With r2SCAN, we obtain for NbCo2Cu3Al2 in P3m1, No. 156 a mean atomic volume of 13 Å^3/atom.
With rVV10, we obtain for Tl2HCl in P4/mmm, No. 123 a mean atomic volume of 28 Å^3/atom.
Calculations on C13P2 in R-3m with PBEsol yield a mean atomic volume of 7 Å^3/atom.
Calculations on Pb2CaNSb in P4/mmm, No. 123 with r2SCAN yield a mean atomic volume of 25 Å^3/atom.
With LDA, we obtain for VZnGa2 in I-4m2, No. 119 (-1.2% uniaxial deformation along [001]) a mean atomic volume of 14 Å^3/atom.
Calculations on CaPbTe2 in P4/mmm, No. 123 with WC yield a mean atomic volume of 33 Å^3/atom.
With rev-vdW-DF2, we obtain for ZrSn3TeS7 in Pm a mean atomic volume of 24 Å^3/atom.
With PBEsol, we obtain for Sn2SeSO10 in C2, No. 5 (at 1.5 gigapascals) a mean atomic volume of 13 Å^3/atom.
Calculations on Cs4K2SbP in P-6m2, No. 187 with HSE06 yield a mean atomic volume of 47 Å^3/atom.
Calculations on Ru2Rh2Cu2AlGa in P4mm with PET-OMat-S (machine-learned potential) yield a mean atomic volume of 13 Å^3/atom.
Calculations on HgMg2S2Se in P3m1, No. 156 with MACE-MPA-0 (machine-learned potential) yield a mean atomic volume of 26 Å^3/atom.
Calculations on NbPdSi in Pnma, No. 62 (+2% uniaxial deformation along [100]) with HSE06 yield a mean atomic volume of 15 Å^3/atom.